Simulation summary

Crystal, Space group, Method, Calculated direct band gap [eV]
CsLaCoO4, P21/m, hybrid DFT (HSE06), 3.07